DFT results

wurtzite GaN, Na substitutional on Ga (Na_Ga), charge 0, spin 1, about Cs symmetry, nucleus: Ga with 4 N at 1.93 to 1.94 Å, 1.94 Å from the atom with the most spin, mean of 2 alike, the higher in isotropic coupling's size of 2 such by hybrid DFT (HSE06) (remark: the isotropic part lacks core polarization) => ⁶⁹Ga principal hyperfine coupling constant (smallest in magnitude) -51.0 MHz, intermediate-magnitude principal value of the ⁶⁹Ga hyperfine tensor -52.2 MHz, ⁶⁹Ga principal hyperfine coupling constant (largest in magnitude) -52.7 MHz
β-Ga2O3 in C2/m, monoclinic, Ni substitutional on Ga (Ni_Ga), charge -1, spin 1, on the Ga site with 6 O at a mean 2.00 Å, about Cs symmetry, nucleus: Ga with 4 O at 1.80 to 1.88 Å, 3.35 Å from the atom with the most spin, mean of 2 alike by hybrid DFT (HSE06) (remark: the isotropic part lacks core polarization) => ⁶⁹Ga principal hyperfine coupling constant (smallest in magnitude) 5.99 MHz, intermediate-magnitude principal value of the ⁶⁹Ga hyperfine tensor 6.92 MHz, ⁶⁹Ga principal hyperfine coupling constant (largest in magnitude) 8.31 MHz